First-principles data

According to r²SCAN+rVV10, Rb2U3Se8 [C2/m, no. 12] has a Rb 4p orbital occupancy per atom of 6.0, an occupied Rb 4p band centre relative to the VBM of -10.80 eV, a U 6d orbital occupancy per atom of 2.5, a U 5f orbital occupancy per atom of 2.8, an occupied U 5f band centre relative to the VBM of -1.16 eV and a Se 4p orbital occupancy per atom of 4.4.
At the DFT-r2SCAN level, Y2Pt6B [R-3m, no. 166] shows an Y 4d orbital occupancy per atom of 2.0, a mean energy of the filled yttrium 4d states measured from the Fermi level of -4.06 eV, a Pt 5d orbital occupancy per atom of 9.0, a mean energy of the filled platinum 5d states measured from the Fermi level of -3.88 eV, a B 2p orbital occupancy per atom of 2.6 and a mean energy of the filled boron 2p states measured from the Fermi level of -5.68 eV.
According to r²SCAN+rVV10, Rb2BaSnSe4 [I-42m, no. 121] has a Rb 4p orbital occupancy per atom of 6.0, an occupied Rb 4p band centre relative to the VBM of -10.11 eV, a Ba 5p orbital occupancy per atom of 6.0, an occupied Ba 5p band centre relative to the VBM of -12.40 eV, a Sn 5s orbital occupancy per atom of 1.3 and an occupied Sn 5s band centre relative to the VBM of -7.11 eV.
According to DFT-r2SCAN, La2MgCu4Al3 [P-4m2, no. 115] has an Al 3p orbital occupancy per atom of 2.6 and a mean energy of the filled aluminum 3p states measured from the Fermi level of -2.22 eV.
At the r²SCAN+rVV10 level, Rb4Pa3USe8 [R-3m] shows a Rb 4p orbital occupancy per atom of 6.0, a mean energy of the filled rubidium 4p states measured from the Fermi level of -12.65 eV, a Pa 6d orbital occupancy per atom of 2.5, a Pa 5f orbital occupancy per atom of 1.8, a mean energy of the filled protactinium 5f states measured from the Fermi level of -0.91 eV and a U 6d orbital occupancy per atom of 2.1.
According to DFT-r2SCAN, SrPtSn2 [P21/m, no. 11] has a Pt 5d orbital occupancy per atom of 9.1, a mean energy of the filled platinum 5d states measured from the Fermi level of -3.56 eV, a Sn 5s orbital occupancy per atom of 1.5, a mean energy of the filled tin 5s states measured from the Fermi level of -7.62 eV, a Sn 5p orbital occupancy per atom of 3.0 and a mean energy of the filled tin 5p states measured from the Fermi level of -2.88 eV.
According to DFT-r2SCAN, Au2ZnGa2 [P63/mmc, no. 194] has a Ga 4p orbital occupancy per atom of 2.2 and a mean energy of the filled gallium 4p states measured from the Fermi level of -3.91 eV.
At the DFT-r2SCAN level, CaMg2Au4Zn [R-3m] shows an Au 5d orbital occupancy per atom of 9.8, a mean energy of the filled gold 5d states measured from the Fermi level of -4.92 eV, a Zn 3d orbital occupancy per atom of 10 and a mean energy of the filled zinc 3d states measured from the Fermi level of -7.78 eV.
According to r²SCAN+U, Ag3MnCl2F6 [C2/m, no. 12] has a F 2p orbital occupancy per atom of 5.6 and a mean energy of the filled fluorine 2p states measured from the Fermi level of -3.96 eV.
At the DFT-r2SCAN level, NiPt2Au [P4/mmm] shows a Ni 3d orbital occupancy per atom of 8.6, a mean energy of the filled nickel 3d states measured from the Fermi level of -2.40 eV, a Pt 5d orbital occupancy per atom of 9.1, a mean energy of the filled platinum 5d states measured from the Fermi level of -3.22 eV, an Au 5d orbital occupancy per atom of 9.7 and a mean energy of the filled gold 5d states measured from the Fermi level of -4.36 eV.
At the r²SCAN+U level, Mn2O(PO4) [Pnma, no. 62] shows a Mn 3d orbital occupancy per atom of 5.0, an occupied Mn 3d band centre relative to the VBM of -3.02 eV, a P 3p orbital occupancy per atom of 1.0, an occupied P 3p band centre relative to the VBM of -6.52 eV, an O 2p orbital occupancy per atom of 5.1 and an occupied O 2p band centre relative to the VBM of -4.09 eV.
At the r²SCAN+rVV10 level, C6H6N2O4 [Pc, no. 7] shows a N 2p orbital occupancy per atom of 3.6 and an occupied N 2p band centre relative to the VBM of -5.99 eV.
According to DFT-r2SCAN, Pt6Zn5Ge [Immm, no. 71] has a Pt 5d orbital occupancy per atom of 9.3, a mean energy of the filled platinum 5d states measured from the Fermi level of -3.64 eV, a Zn 3d orbital occupancy per atom of 10, a mean energy of the filled zinc 3d states measured from the Fermi level of -7.62 eV, a Ge 4s orbital occupancy per atom of 1.5 and a mean energy of the filled germanium 4s states measured from the Fermi level of -10.22 eV.
According to DFT-r2SCAN, CaNiRuAs2 [I-4m2, no. 119] has an As 4p orbital occupancy per atom of 3.9 and a mean energy of the filled arsenic 4p states measured from the Fermi level of -4.44 eV.
According to DFT-r2SCAN, V2Se3 [P-1, no. 2] has a V 3d orbital occupancy per atom of 3.7, a mean energy of the filled vanadium 3d states measured from the Fermi level of -1.93 eV, a Se 4p orbital occupancy per atom of 4.6 and a mean energy of the filled selenium 4p states measured from the Fermi level of -3.34 eV.
At the r²SCAN+U+rVV10 level, MnSn2O2Br2 [C2/m, no. 12] shows an O 2p orbital occupancy per atom of 5.0, an occupied O 2p band centre relative to the VBM of -3.92 eV, a Br 4p orbital occupancy per atom of 5.5 and an occupied Br 4p band centre relative to the VBM of -2.82 eV.
According to r²SCAN+rVV10, C14H11N3O5 [P-1, no. 2] has a C 2p orbital occupancy per atom of 2.7, an occupied C 2p band centre relative to the VBM of -4.82 eV, a H 1s orbital occupancy per atom of 0.7, an occupied H 1s band centre relative to the VBM of -5.50 eV, an O 2p orbital occupancy per atom of 4.4 and an occupied O 2p band centre relative to the VBM of -3.43 eV.
According to DFT-r2SCAN, La3CoPt [P21/c, no. 14] has a Pt 5d orbital occupancy per atom of 8.9 and a mean energy of the filled platinum 5d states measured from the Fermi level of -3.49 eV.
According to DFT-r2SCAN, ordered AgTe0.5S0.5 [P1, no. 1] has an Ag 4d orbital occupancy per atom of 9.9, an occupied Ag 4d band centre relative to the VBM of -4.15 eV, a Te 5s orbital occupancy per atom of 1.9, an occupied Te 5s band centre relative to the VBM of -11.42 eV, a Te 5p orbital occupancy per atom of 4.2 and an occupied Te 5p band centre relative to the VBM of -3.25 eV.
At the DFT-r2SCAN level, Sr3(BO3)2 [Pnnm, no. 58] shows a B 2p orbital occupancy per atom of 1.0, an occupied B 2p band centre relative to the VBM of -3.94 eV, an O 2p orbital occupancy per atom of 5.1 and an occupied O 2p band centre relative to the VBM of -2.27 eV.
According to r²SCAN+rVV10, Fr2MnTiS4 [Fddd, no. 70] has a Mn 3d orbital occupancy per atom of 5.3, an occupied Mn 3d band centre relative to the VBM of -2.66 eV, a Ti 3d orbital occupancy per atom of 2.7, a S 3p orbital occupancy per atom of 4.9 and an occupied S 3p band centre relative to the VBM of -2.38 eV.
According to DFT-r2SCAN, Ti3VS6 [R-3] has a Ti 3d orbital occupancy per atom of 2.7, a mean energy of the filled titanium 3d states measured from the Fermi level of -3.29 eV, a V 3d orbital occupancy per atom of 3.8, a mean energy of the filled vanadium 3d states measured from the Fermi level of -2.05 eV, a S 3p orbital occupancy per atom of 4.6 and a mean energy of the filled sulfur 3p states measured from the Fermi level of -4.07 eV.
According to r²SCAN+U+rVV10, KBaMnCl5 [C2/c] has a Cl 3p orbital occupancy per atom of 5.7 and an occupied Cl 3p band centre relative to the VBM of -1.46 eV.
According to DFT-r2SCAN, HfNi9Al2 [P4/mmm, no. 123] has a Hf 5d orbital occupancy per atom of 3.3, a mean energy of the filled hafnium 5d states measured from the Fermi level of -3.21 eV, a Ni 3d orbital occupancy per atom of 8.9, a mean energy of the filled nickel 3d states measured from the Fermi level of -2.02 eV, an Al 3p orbital occupancy per atom of 2.4 and a mean energy of the filled aluminum 3p states measured from the Fermi level of -4.30 eV.